Computed values

| crystal | system | method | remark | quadrupole coupling C_Q of ¹⁷O [MHz] |
|---|---|---|---|---|
| reduced-density amorphous InGaZnO4 (ρ = 5.53 g cm⁻³) | O atom (bonded to 2 In and 1 Zn at 1.87 to 2.13 Å), defect-free, quenched sample 2 | HSE06 on r2SCAN geometries | such values missed their lab check; a learned potential made the glass | 5.70 |